DFT results

[r2SCAN+rVV10] RbAg2Br6 (rubidium silver bromide) (C2/m, #12): interband contribution to ε2 at 3 eV = 0.54, interband contribution to ε2 at 5 eV = 1.2
[r²SCAN] Zr3NiAl3Ge2 (zirconium nickel aluminum germanide) (P-62m, #189): shortest Ni–Al bond length = 2.49 Å, shortest Al–Ge bond length = 2.65 Å, shortest Zr–Ni bond length = 2.65 Å
[r²SCAN] Sc2Pt4AlSi (scandium platinum aluminum silicide) (Amm2, #38): partial DOS of Sc 3d states at EF per eV and Sc atom = 0.36, partial DOS of Pt 5d states at EF per eV and Pt atom = 0.13, partial DOS of Al 3p states at EF per eV and Al atom = 0.28, partial DOS of Si 3p states at EF per eV and Si atom = 0.23
[r²SCAN] Ba2Pt4GeAs3 (P-4m2, #115): EFG tensor eigenvalue Vzz for Ba = 1.68 ×10²¹ V/m², (Vxx − Vyy)/Vzz at the Ba site = 0.33, absolute value of eQV_zz/h at the barium nucleus = 9.58 MHz, highest pure quadrupole resonance frequency of barium = 4.87 MHz, EFG tensor eigenvalue Vzz for Ge = -10.1 ×10²¹ V/m², (Vxx − Vyy)/Vzz at the Ge site = 0.00